crystal; symmetry; theory; vibrational Helmholtz energy A_vib at 50 K [meV per atom]; vibrational Helmholtz energy A_vib at 100 K [meV per atom]; vibrational Helmholtz energy A_vib at 200 K [meV per atom]; vibrational Helmholtz energy A_vib at 298 K [meV per atom]; vibrational Helmholtz energy A_vib at 600 K [meV per atom]; vibrational Helmholtz energy A_vib at 1000 K [meV per atom]
tetragonal Ca8 Cl1 P5; I-4, tetragonal; DFT-r2SCAN; 34; 31; 15; -12; -136; -361
Rb2C2O4; Pbam; DFT-r2SCAN; 90; 86; 70; 47; -56; -244
orthorhombic indium niobate; Pnc2, orthorhombic; DFT-r2SCAN; 68; 66; 58; 42; -42; -209
cubic N4 Ti3 Zr1; Pm-3m, cubic; DFT-r2SCAN; 67; 67; 60; 46; -34; -195
rocksalt lead(II) telluride; -; r²SCAN+rVV10; 10; -1; -40; -91; -293; -620
orthorhombic iron uranate; Pca21, orthorhombic; r²SCAN+U; 57; 55; 44; 26; -70; -254
rhombohedral Ba3 O6 Pt1 Zn1; R-3c, rhombohedral; DFT-r2SCAN; 49; 46; 31; 8; -104; -309
laitakarite (Bi4Se3); -; r²SCAN+rVV10; 15; 6; -27; -72; -255; -558
triclinic F6 In1 Ni1; P-1, triclinic; r²SCAN+U; 54; 52; 41; 21; -78; -267
tetragonal As4 Cd2 Ge1 Sn1; I-4, tetragonal; r²SCAN+rVV10; 27; 21; -2; -37; -185; -442
monoclinic Ba2 Co1 O7 Si2; C2/c, monoclinic; r²SCAN+U; 74; 72; 61; 43; -47; -220
stannite-type CuZn2InSe4; -; DFT-r2SCAN; 26; 21; -2; -36; -183; -439
orthorhombic Cs2 Mn3 S4; Ibam, orthorhombic; r²SCAN+rVV10; 31; 26; 5; -27; -167; -412
HgCdTe2; Pmn21; r²SCAN+rVV10; 14; 3; -33; -82; -274; -589
monoclinic Cu(HSeO3)2·2H2O; P21/c, monoclinic; r²SCAN+rVV10; 153; 152; 144; 130; 60; -78
β-hafnium nitride iodide; -; r²SCAN+rVV10; 48; 45; 28; 3; -115; -328
cubic Bi1 Cs3 Se3; P213, cubic; r²SCAN+rVV10; 12; 1; -37; -87; -285; -607
SrCr2As2; I4/mmm; DFT-r2SCAN; 28; 24; 3; -29; -169; -415
MnZrO3; R3c; r²SCAN+U; 60; 59; 49; 32; -58; -233
cubic La6 Pd13 Zn4; Im-3m, cubic; DFT-r2SCAN; 19; 13; -14; -53; -218; -495
pyrostilpnite (silver thioantimonite); -; DFT-r2SCAN; 25; 18; -10; -48; -209; -482
rhombohedral Br1 H2 Sc1; R-3m, rhombohedral; r²SCAN+rVV10; 112; 110; 102; 87; 16; -127
YCrOTe2; C2/m; DFT-r2SCAN; 34; 30; 11; -19; -153; -388
rhombohedral Ca1 F6 Ir1; R-3, rhombohedral; DFT-r2SCAN; 49; 45; 30; 6; -108; -316